DFT results

1T-niobium ditelluride in P-3m1, no. 164 (-3% (0001) biaxial strain) was studied in LDA, where its density of states within about 0.2 eV of the Fermi level equals 0.725 states/eV per atom and its mean Fermi velocity equals 4.488 10⁵ m/s.
Within HSE06+D3(BJ), a free-standing 2D crystal of bismuth telluride chloride (BiTeCl) (uniaxial strain of +1.6% parallel to the shortest primitive vector, no Poisson relaxation) (remark: doubtful) is found to have an ionization energy of 6.40 eV.
Within SevenNet-0 (machine-learned potential), κ-Co3AlC in Pm-3m, no. 221 is found to have a longitudinal speed of sound in a polycrystal of 6.934 km/s, a transverse speed of sound in a polycrystal of 3.413 km/s and an elastic Debye temperature of 524.1 K.
BaHgSe2 in R-3m was studied in r2SCAN, where its hole mass (harmonic mean over directions) equals 0.762 m_e, its elastic constant C11 equals 24.01 GPa, its elastic constant C12 equals 17.26 GPa, its elastic constant C13 equals 21.36 GPa and its elastic constant C33 equals 59.49 GPa.